According to r2SCAN, the (20-1) surface of Ba2SrTeO6 (space group C2/m) (ending in half a plane of Sr over BaO2) has a surface energy γ of 1.10 J/m².